With one-shot HSE06 on r²SCAN+rVV10 orbitals and geometries, we obtain for a free-standing (100) film of 8 cation layers cut from brookite (Pbca) TiO2 (indexed on a 9.2 × 5.4 × 5.1 Å cell, bare) (remark: not checked against measurements; one-shot gaps come out too wide in this compound; the k-mesh can miss a band edge) an electron affinity from the bulk CBM, averaged over both surfaces of 4.46 eV.